Simulation summary

| Compound | Space group | Case | Theory | Largest shift of a host atom [Å] |
|---|---|---|---|---|
| SiGe5N8 | Pm | neutral O interstitial, 28-atom cell | PBE | 0.460 |
| 1T-titanium diselenide | - | neutral selenium self-interstitial, cell size N_atoms = 27 | PBE+D3(BJ) | 0.380 |
| zinc-blende InAs | F-43m | neutral As interstitial, 32-atom cell | PBEsol | 1.381 |
| HfZrO4 | P-4m2 | neutral Hf interstitial, 24-atom cell | PBE | 0.227 |
| zinc blende cadmium sulfide | F-43m | neutral sulfur self-interstitial, cell size N_atoms = 32 | PBEsol | 1.105 |
| Al4Sb3P | P-43m | neutral antimony self-interstitial, cell size N_atoms = 32 | PBEsol | 1.162 |
| In2SeS | R3m | neutral selenium self-interstitial, cell size N_atoms = 28 | PBE+D3(BJ) | 1.273 |
| hafnium zirconium oxide (HfZr3O8) | Amm2 | neutral oxygen-site vacancy (site 4 of 6), cell size N_atoms = 24 | r2SCAN | 0.088 |
| MoSi2-type Al2Fe | - | neutral hydrogen interstitial, cell size N_atoms = 27 | PBEsol | 0.207 |
| half-Heusler lanthanum platinum bismuthide | F-43m | neutral bismuth self-interstitial, cell size N_atoms = 24 | PBE | 0.127 |
| gallium aluminum nitride (GaAlN2) | P3m1 | neutral aluminum self-interstitial, 32-atom supercell at +1.6% (0001) epitaxial strain | PBEsol | 0.779 |
| Pb3GeSi3C5 | P3m1 | neutral silicon-site vacancy (site 3 of 3), cell size N_atoms = 36 | PBE | 0.590 |
| NaCl-type zirconium monoarsenide | - | neutral oxygen interstitial, cell size N_atoms = 32 | PBE | 0.302 |
| alpha-cristobalite silica | P41212 | neutral oxygen self-interstitial, cell size N_atoms = 24 | PBEsol | 0.852 |
| indium gallium aluminum oxide (In2GaAlO6) | P-6m2 | neutral copper interstitial, cell size N_atoms = 30 | PBEsol | 1.157 |
| gamma-sodium ferrite | - | neutral lithium interstitial, cell size N_atoms = 32 | PBEsol | 0.782 |
| C16 Zr2Ni | I4/mcm | neutral H interstitial, 24-atom cell | PBE | 0.051 |
| TiSi3O8 | P2/m | neutral oxygen self-interstitial, cell size N_atoms = 48 | PBEsol | 0.868 |
| Ga5N2P2As | R3m | neutral hydrogen interstitial, cell size N_atoms = 40 | r2SCAN | 0.732 |